Crystal, Space group, Method, Remark, Formation energy per atom [eV/atom]
SnHf2STe3Se2, P1, rev-vdW-DF2, doubtful: it includes the strain energy of another functional's geometry, -0.83